HISS gives B-ditantalum pentoxide (at 9 GPa) a computed band gap of 5.71 eV. Measurements on Ta2O5 (phase not stated) at ambient pressure find a band gap of 3.85 eV (crystalline).
PET-OMAD-S (machine-learned potential) predicts that BaSnZnSb₂ in Cmc2₁ (at 1 GPa) has an average volume per atom of 29.0 Å^3/atom.
r²SCAN predicts that TaNbTi₂C₃ in R3m (on the lattice of TaNbW2C3) has an average nearest-neighbor distance of 2.132 Å and an average distance from the Ti site to the atoms in its nearest-neighbour shell of 2.146 Å.
r²SCAN predicts that beryllium monosulfide (BeS) in P4₂/mnm has a calculated density of 2.259 g/cm3, an average nearest-neighbor distance of 2.087 Å, a cell length a of 5.907 Å, a c-axis lattice parameter of 3.460 Å and a minimum distance from Be to any other atom of 2.087 Å. Experimentally, BeS (ZnS type, F-43m) has a density of 2.36 g/cm³.
SevenNet-0 (machine-learned potential) gives YCu₄Zn₂ in I4/mmm (+2.25% biaxial strain in the (001) plane, other dimensions held) (remark: without LO-TO splitting) an ω_max(Γ) of 236 1/cm.
PBEsol predicts that B2 AuMg (remark: without LO-TO splitting) has an ω_max(Γ) of 206 1/cm.
r²SCAN predicts that SrCaRhGa in R3m has a phonon resistivity ρ_ph perpendicular to c at T = 300 K of 21.69 μΩ cm, a phonon-limited electrical resistivity ρ_c at 300 K of 42.25 μΩ cm, a λ_ep of 0.383 and an electronic mean free path at T = 300 K of 7.230 nm.
MS-PBEl predicts that Co₂AlSi₂ in P3̄m1 (+1% biaxial strain in the (0001) plane) has a density of states within about 0.2 eV of the Fermi energy of 0.307 states/eV per atom, a ΔE vs. the undeformed cell of 2.611 meV atom⁻¹ and a mean in-plane normal stress in the tension-positive convention of 3.631 GPa.